porous organosilicate glass (SiCOH) with two methyl groups to three Si (modelled as Si27C18O45H54), reaction Si-CH3 + H2O → Si-OH + CH4 of one molecule with one Si-CH3 bond, at one 1.84 Å bond picked as typical, with the attacked Si bonded to 3 O and 1 C, and the leaving C to 3 H and 1 Si at angles of 111°, 111° and 111° to the bond, at the transition state by r²SCAN+rVV10 (remark: the glass is a bond-switching model) → imaginary wavenumber with the rest of the glass held still 1122 cm-1, distance from the attacked Si to the leaving C 2.16 Å, distance from the attacked Si to the molecule's O 1.85 Å, distance from the molecule's O to the transferred H 1.24 Å, distance from the leaving C to the transferred H 1.34 Å
surface reaction MoOBr$_4$(a) → MoOBr$_3$(a) + Br(a) on the Si termination of hexagonal MoSi$_2$(10$\bar{1}$1) by harmonic transition-state theory on r²SCAN+rVV10//rev-vdW-DF2 (remark: the same calculation in rev-vdW-DF2 missed its lab check on barriers; the surface itself rearranges) → log10 of the forward rate constant in s⁻¹ (200 °C) 10.7, log10 of the forward rate constant in s⁻¹ (300 °C) 11.1, log10 of the forward rate constant in s⁻¹ (400 °C) 11.3, log10 of the backward rate constant in s⁻¹ (300 °C, per site at unit coverages) 2.1, log10 of the reaction probability per collision from the gas (300 °C) 0.0
gas-phase ion-pair formation e⁻ + IrMe(CO)2 → Ir(CO)2⁻ + CH3⁺ + e⁻ by ωB97M-V//ωB97X-D3(BJ) (remark: not checked against measurements) → thermochemical threshold energy at 0 K 10.36 eV
reactant complex of the gas-phase protolysis MnCp2 + N2H4 → Mn(NH2NH)Cp + CpH, sextet by ωB97X-D3(BJ) → H-C distance (bond that the reaction forms) 2.59 Å, H-C Mayer bond order (bond that the reaction forms) 0.03
diamond cubic Si, substitutional Er atom (ErSi), charge state +1, off-center Er, free-carrier scattering neglected, defect concentration 1×10²⁰ cm⁻³ by r²SCAN + T-matrix and Boltzmann transport (remark: this method missed its lab check on dopants that give free carriers; rough, as its electronic state depends on the k-points; sensitive to a small gap between the defect's levels) → mean phonon-defect scattering rate from the mass change alone (1 THz) 0.84 ns⁻¹, mean phonon-defect scattering rate from the mass change alone (1.5 THz) 6.9 ns⁻¹, mean phonon-defect scattering rate from the mass change alone (2 THz) 57 ns⁻¹, mean phonon-defect scattering rate from the mass change alone (3 THz) 220 ns⁻¹, mean phonon-defect scattering rate from the mass change alone (4 THz) 80 ns⁻¹, mean phonon-defect scattering rate from the mass change alone (6 THz) 71 ns⁻¹
Ge(001)-(2×1):H surface, apart from the reacting sites, reaction B(CH3)3(g) → B(CH3)2* + CH3* (dissociative adsorption) at the two atoms of one dimer (bare Ge and bare Ge), 2.56 nm² supercell by transition-state theory on HSE06-D3(BJ)//r²SCAN+rVV10 with a ωB97M-V cluster correction (remark: r2SCAN+rVV10 missed its lab check on barriers) → log10 of the rate of crossing the barrier in s⁻¹ (from the gas at 1 Torr, per free site, 300 °C) -0.8, log10 of the rate of crossing the barrier in s⁻¹ (from the gas at 1 Torr, per free site, 400 °C) -0.7, log10 of the rate of crossing the barrier in s⁻¹ (from the gas at 1 Torr, per free site, 500 °C) -0.6, log10 of the rate constant of crossing the barrier in s⁻¹ (from the adsorbed state, 300 °C) 5.8, log10 of the rate constant of crossing the barrier in s⁻¹ (from the adsorbed state, 400 °C) 6.5, log10 of the rate constant of crossing the barrier in s⁻¹ (from the adsorbed state, 500 °C) 7.0
the reaction CCC* → C2* + C* on Al/Ir-terminated IrAl(110) by rev-vdW-DF2 (remark: not checked against measurements) → reaction energy (each species adsorbed separately) -0.20 eV
gaseous SbH2F, name: fluorodihydridoantimony by ωB97M-V//ωB97X-D3(BJ) (remark: not checked against measurements) → vertical ionization energy 10.30 eV, adiabatic ionization energy (the cation is rearranged) 9.32 eV, adiabatic electron affinity 0.37 eV, anion vertical detachment energy 1.87 eV
clean Si$_{0.75}$Ge$_{0.25}$(001)-(2×1) surface of a layer commensurate with the silicon lattice (−1.0% in-plane strain), reaction SiH4(g) → SiH3* + H* (dissociative adsorption; SiH3 goes to the Ge atom and H to the Si atom) at the two atoms of one dimer (bare Si and bare Ge), 2.36 nm² supercell by rev-vdW-DF2//r²SCAN+rVV10 (remark: not checked against measurements; one random arrangement of the alloy) → adsorption energy before reaction (negative if bound) -0.38 eV, reaction energy (from the separated reactants to the product) -1.60 eV
a free-standing (100) film of 6 cation layers cut from polar orthorhombic (Pca21) HfO2, polar axis c, with 1 H2O taken up on each face per 25 Å² cell by r²SCAN+rVV10 (remark: this method missed its lab check) → surface energy (mean of both faces, relative to the crystal and free H2O at 0 K) 0.60 J/m², energy change from the bare film (per H2O taken up, negative if favorable) -2.191 eV
a-InGaZnO$_4$ (6.9 OH/nm²), reaction O-InMe(dmp)* + H2O → O-In(OH)(dmp)* + CH4 (co-reactant's ligand exchange; following O-H* + InMe2(dmp) → O-InMe(dmp)* + CH4; the grafted In is bonded to two O of the surface; dmp = 3-dimethylaminopropyl), cell area 1.16 nm² by RPBE//r²SCAN+rVV10 (remark: not checked against measurements; one patch of a glass that a learned potential made) → adsorption energy before reaction (negative if bound) -0.20 eV, reaction energy (from the separated reactants to the separated products) -0.75 eV, reaction energy (from the separated reactants to the separated products, at the best site found) -0.96 eV, reaction energy (from the separated reactants to the adsorbed products, before desorption) -0.67 eV, desorption energy of the gaseous product -0.08 eV
Co (space group P63/mmc), free-standing 2.97 nm thick (0001) film, 15 atomic layers by DFT (PBEsol) → relaxed interlayer spacing (layers 1 and 2 from the top) 1.925 Å, relaxed interlayer spacing (layers 2 and 3 from the top) 2.013 Å, relaxed interlayer spacing (layers 3 and 4 from the top) 1.968 Å
Pt on Ta's site in amorphous Ta2N, mean over sites by r2SCAN meta-GGA (remark: a learned potential made the glass) → Bader charge of Pt -0.95 e, Bader volume of Pt 20.4 Å³, magnetic moment of Pt 0.0 μB, distance from Pt to its nearest atom 2.26 Å
the third intermediate in the aqueous cleavage of the Si-N bond of Si(NH2)2(OH)-N(SiH3)2 (a cluster model of silicon nitride) by acid hydrolysis with H3O⁺, 3 further explicit waters, etchant at 1 mol/L, associative path; at this point: adduct by ωB97M-V/SMD//B3LYP-D4 → Si-N Wiberg bond order (bond to the leaving group) 0.63, intrinsic atomic orbital charge on the central Si 1.75 e, intrinsic atomic orbital charge on the leaving N -1.33 e
C (space group Fd$\bar{3}$m, cubic), under (110)[1$\bar{1}$0] shear, all other stress components relaxed by r2SCAN meta-GGA → volume change (at 40.2% shear strain) 2.9 %, volume change (at 42% shear strain) 3.5 %, volume change (at 45.5% shear strain) 5.3 %
amorphous oxide with a metal composition of In:Ga:Zn = 1:3:2, Ga atom (bonded to 4 O; 3.82 Å from the defect) at an O vacancy (charge +2; the missing O was bonded to 1 In, 1 Ga and 1 Zn; nearest metals In at 2.2 Å, Ga at 2.5 Å, Zn at 2.7 Å, Zn at 3.0 Å and Ga at 3.8 Å) by LAK on r²SCAN geometries (remark: such values missed their lab check; a learned potential made the glass; includes a lasting rearrangement of the glass) → quadrupole coupling C_Q of ⁷¹Ga 22.6 MHz
reaction NHNH* → 2 NH* on N-terminated ε-TaN(10-11) by harmonic transition-state theory on RPBE//rev-vdW-DF2 → log10 of the forward rate constant in s⁻¹ (200 °C) 4.5, log10 of the forward rate constant in s⁻¹ (300 °C) 6.1, log10 of the forward rate constant in s⁻¹ (400 °C) 7.3, log10 of the backward rate constant in s⁻¹ (300 °C, per site at unit coverages) -13.4, log10 of the reaction probability per collision from the gas (300 °C) 0.0
transfer of one CH$_3$CH(CH$_3$)O ligand from adsorbed Ti(CH$_3$CH(CH$_3$)O)(NH$_2$) onto the N/Ti-terminated TiN(100) surface to leave adsorbed Ti(NH$_2$) by harmonic transition-state theory on RPBE//rev-vdW-DF2 (remark: the saddle has no imaginary mode on a rigid slab) → log10 of the forward rate constant in s⁻¹ (200 °C) -11.8, log10 of the forward rate constant in s⁻¹ (300 °C) -7.6, log10 of the forward rate constant in s⁻¹ (400 °C) -4.6, log10 of the backward rate constant in s⁻¹ (300 °C, per site at unit coverages) 6.0
hydroxylated α-Al2O3(0001), with 15.3 bridging OH per nm², band of the rock of CH3 bonded to Si (mixed with the bend of OH bonded to two Al; the higher in wavenumber of 2 such; 4 modes per cell) at the reacting site after the step O-H* + SiMe2(NMe2)2 → O-SiMe2(NMe2)* + HNMe2, 1.4 nm² cell by rev-vdW-DF2 (remark: such values missed their lab check in r2SCAN+rVV10; the product may have lower forms) → harmonic wavenumber (intensity-weighted mean) 782 cm-1
the gas-phase ion-pair formation e⁻ + IrOBr → IrBr⁺ + O⁻ + e⁻ by PBE0-D3(BJ)//ωB97X-D3(BJ) (remark: not checked against measurements) → thermochemical threshold energy at 0 K 12.40 eV
the aqueous cleavage of the Si-N bond of Si(NH2)3-N(CH3)2 (a cluster model of SiCN) by F⁻, 3 further explicit waters, etchant at 1 mol/L, associative path by ωB97M-V/SMD//B3LYP-D4 (remark: this method missed its lab check; ωB97M-V's Si-N barriers are far below those from measured etch rates) → gas-phase electronic part of the Gibbs energy barrier at 25 °C -38.7 kJ/mol, continuum solvation part of the Gibbs energy barrier at 25 °C 32.4 kJ/mol, zero-point part of the Gibbs energy barrier at 25 °C 15.6 kJ/mol, thermal enthalpy part of the Gibbs energy barrier at 25 °C -6.0 kJ/mol, entropic (-TΔS) part of the Gibbs energy barrier at 25 °C 67.7 kJ/mol
rutile GeO$_2$, Al at the Ge position (AlGe), lowest-energy configuration for each charge state by DD-r²SCAN (remark: not checked against measurements) → relaxation volume (charge 0) 1.0 Å³
zinc blende Ga0.75Sc0.25N with compensating vacancies on 4.17% of the cation sites and compensating vacancies on 4.17% of the N sites, stress-free, one quasi-random Ga34Sc12N46 cell by HSE06 on r²SCAN+rVV10 geometries (remark: this method missed its lab check) → calculated band gap (counting any defect levels) 1.87 eV
initially unpassivated ruthenium (0001) surface with sulfur adsorbed to an areal density of 15.9 atoms/nm², 0.76 nm² supercell by r²SCAN+rVV10 (remark: a rebuilt layer, which a real surface needn't reach; from a provisional projection) → mean S-Ru ICOHP (added S bonded to 3 Ru) -3.51 eV, mean S-Ru bond order ICOBI (added S bonded to 3 Ru) 0.60
monoclinic ZrO2 (space group P21/c), Si on Zr's site, charge +1, spin 1/2, about C1 symmetry, nucleus: Zr with 7 O at 2.03 to 2.29 Å, 2.12 Å from the atom with the most spin by DD-PBE0 on HSE06 geometries → quadrupole coupling eQVzz/h of ⁹¹Zr -20.5 MHz, net spin on the atom (in its Voronoi cell) -0.008 electrons
gas-phase reaction BCl2(NHEt) → BCl2 + NHEt by a collision-limit estimate on CCSD(T)//PBE0-D3(BJ) (remark: not checked against measurements) → log10 of an upper bound on the high-pressure rate constant in s⁻¹ (200 °C) -40.8, log10 of an upper bound on the high-pressure rate constant in s⁻¹ (300 °C) -30.3, log10 of an upper bound on the high-pressure rate constant in s⁻¹ (400 °C) -22.9
neutral Be atom interacting with a neutral Se atom in vacuum, lowest state found, head-on (180° c.m. scattering), c.m. energies by scalar-relativistic r²SCAN (remark: not checked against measurements) → distance of closest approach (at 1 eV) 1.423 Å, distance of closest approach (at 3 eV) 1.356 Å, distance of closest approach (at 10 eV) 1.209 Å, distance of closest approach (at 30 eV) 0.992 Å, distance of closest approach (at 100 eV) 0.715 Å, distance of closest approach (at 300 eV) 0.511 Å
clean GaN(10$\bar{1}$0) under −3.0% biaxial strain, neutral O atom on N's site, 1.24 nm² supercell by RPBE//r²SCAN+rVV10 (remark: r2SCAN+rVV10 missed its lab check; the reference has a trapped carrier, so it depends on that one's depth) → segregation energy from the sixth atomic layer to the top atomic layer (negative if favourable) -1.68 eV, segregation energy from the sixth atomic layer to the fourth atomic layer (negative if favourable) -0.20 eV
clean W(110), inhibitor layer of butanal (bound by butanal → C4H7O* + ½ H2), surface cell area 1.48 nm² by rev-vdW-DF2//r²SCAN+rVV10 (remark: r2SCAN+rVV10 missed its lab check on layers' densities and losses) → reaction energy per added molecule (from 4 to 4.7 per nm²) -0.03 eV
aqueous cleavage of the Sn-O bond of Sn(OH)3-OSi(OH)3 (a cluster model of a silicate of Sn) by acid hydrolysis with H3O⁺, hydrolysis reaction, 3 additional explicit waters, etchant concentration 1 mol/L by r²SCAN-D4/SMD//B3LYP-D4 (remark: this method missed its lab check; the metal has fewer neighbors than in many solids, so may react far more easily than its film; the metal may hold too few waters; ωB97M-V's barriers on metals are below measured ones; forms with a further bridge, which can be much lower, were left out) → Gibbs energy barrier at 25 °C (largest rise from the reactants or any minimum reached first) 44.9 kJ/mol, log10 of the Eyring rate per bond in s⁻¹ (25 °C, 1 mol/L of etchant) 4.9
zinc-blende InSb (space group F-43m), interstitial H by r²SCAN+rVV10 → Bader charge of the H atom (defect charge +1) -0.38 e
the gas-phase reaction SiCl3(NHMe) → SiCl3 + NHMe by ωB97M(2)//PBE0-D3(BJ) (remark: not checked against measurements) → bond dissociation enthalpy at 298 K 441.0 kJ/mol